DFT results

Within PET-OMat-S+D3(BJ) (machine-learned potential), Ag<sub>2</sub>Ba<sub>2</sub>S<sub>2</sub>Se (C2/m, no. 12) is found to have a K<sub>0</sub> of 44 GPa.
HfTi2Al2 (P4/mbm) was studied in PBEsol, where its K<sub>0</sub> equals 121 GPa.
MoVSi<sub>4</sub> (Cmme, no. 67) was studied in PET-OMat-S (machine-learned potential), where its K<sub>0</sub> equals 187 GPa.
Within PBEsol, MoSc<sub>3</sub>N<sub>4</sub> (P2/c, no. 13) is found to have a K<sub>0</sub> of 250 GPa.
Within PET-OMat-S (machine-learned potential), Pt<sub>3</sub>RuZr<sub>4</sub>Ge<sub>4</sub> (Pm, no. 6) is found to have a K<sub>0</sub> of 165 GPa.
Co<sub>4</sub>Ir<sub>3</sub> (P-1, no. 2) was studied in MACE-MPA-0 (machine-learned potential), where its K<sub>0</sub> equals 270 GPa.
BaVNiP2 (I-4m2) was studied in r2SCAN, where its K<sub>0</sub> equals 78 GPa.
Rb4ZrTiSb4 (I222) was studied in PET-OMat-S (machine-learned potential), where its K<sub>0</sub> equals 16 GPa.
KHfO3 (C2/c) was studied in SevenNet-l3i5 (machine-learned potential), where its K<sub>0</sub> equals 40 GPa.
Within PET-OMat-S (machine-learned potential), Ag<sub>5</sub>Au<sub>6</sub>Ge (Immm, no. 71) is found to have a K<sub>0</sub> of 103 GPa.
Au<sub>3</sub>Ba<sub>6</sub>AsP<sub>2</sub> (Immm, no. 71) was studied in r2SCAN, where its K<sub>0</sub> equals 41 GPa.
In<sub>3</sub>IrCa<sub>3</sub>Ge<sub>2</sub> (P-62m, no. 189) was studied in PBEsol, where its K<sub>0</sub> equals 68 GPa.
Within HSE06, yttrium platinum borocarbide (YPt<sub>2</sub>B<sub>2</sub>C) (I4/mmm, no. 139) is found to have a K<sub>0</sub> of 219 GPa.
Sn<sub>3</sub>ZrS<sub>4</sub>Se<sub>4</sub> (C2/m, no. 12) was studied in MACE-MPA-0 (machine-learned potential), where its K<sub>0</sub> equals 30 GPa.
Al2PAs (P-6m2) was studied in r2SCAN, where its K<sub>0</sub> equals 103 GPa.
Cu<sub>8</sub>Ca<sub>4</sub>SiGeAs<sub>6</sub> (I-42m, no. 121) was studied in PBEsol, where its K<sub>0</sub> equals 91 GPa.